According to RPA+rSE@PBEsol//r2SCAN+rVV10, SiMe3(OMe) adsorbed on amorphous SiO2 with 4.1 OH per nm² (coverage 0.69 per nm², intact) (remark: not checked against measurements; one small patch, and a learned potential made the glass; the surface is metastable, as it has a lower form) has an adsorption energy (negative if bound) of -1.00 eV.